Computed values

an independent-particle absorption spectrum (r2SCAN+rVV10, shifted to HSE06's gap) run on Hg3Ta2O2F8 (P-1) finished: birefringence (λ = 589 nm) = 1.779, refractive index at a wavelength of 589 nm = 2.59, calculated energy of the absorption threshold above the fundamental gap = 0.03 eV
an independent-particle absorption spectrum (r2SCAN+rVV10, shifted to HSE06's gap) run on Ge2ICl3 (Cm) finished: birefringence (λ = 589 nm) = 0.568, calculated energy of the absorption threshold above the fundamental gap = 0.00 eV